At the rev-vdW-DF2//r2SCAN+rVV10 level, the reaction Br(g) → Br(surface) on initially clean, unterminated 4H-SiC(11-20) after adsorbing 7.5 nm⁻² of Br (1.07 nm² cell) (remark: r2SCAN+rVV10 missed its lab check on metals) shows a mean ΔE_rxn from zero up to this coverage of -2.83 eV. According to rev-vdW-DF2//r2SCAN+rVV10, the reaction HCl(g) → Cl(surface) + 1/2 H2(g) on GaN(10-10) slab, initially bare, with Cl surface coverage of 6.1 atoms per square nanometre (0.99 nm² cell) (remark: not checked against measurements; a rebuilt layer, which a real surface needn't reach) has a mean ΔE_rxn from zero up to this coverage of -0.62 eV. According to HSE06//r2SCAN+rVV10, the reaction 1/2 I2(g) → I(surface) on initially bare Ge(100), with buckled dimers (p(2×2)), after adsorbing 1.6 I per nm² (1.28 nm² cell) (remark: r2SCAN+rVV10 missed its lab check on metals) has a mean ΔE_rxn from zero up to this coverage of -1.48 eV. At the RPBE//r2SCAN+rVV10 level, the reaction 1/2 H2(g) → H(surface) on diamond(111), with one H on each top C atom, after adsorbing 2.3 H per nm² (0.88 nm² cell) (remark: r2SCAN+rVV10 missed its lab check on metals; a rebuilt layer, which a real surface needn't reach) shows a mean ΔE_rxn from zero up to this coverage of 1.16 eV.